Computed values

| compound | case | theory | remark | E_seg vs. substitutional solute in bulk Mo (E_seg < 0: segregation favored) [eV] |
|---|---|---|---|---|
| As segregant at the Σ3 (112)[11̄0] STGB in bcc Mo | replacing Mo at the most open boundary site, coverage of one solute atom per 0.73 nm² | r2SCAN meta-GGA | this method missed its lab check | -0.21 |